DFT results

According to B3LYP-D4/C-PCM, the third intermediate of the wet etch of Si₃N₄ by aqueous HF, for cleavage of the Si-N bond of the cluster SiF₃-N(SiH₃)₂ (6 further explicit waters, etchant at 1 mol/L, associative path; at this point: adduct) has a d(Si–N) for the bond to the leaving group of 1.993 Å, a new Si–O bond length of 1.822 Å and an angle between the newly bound group and the leaving group at the reaction center of 87 °.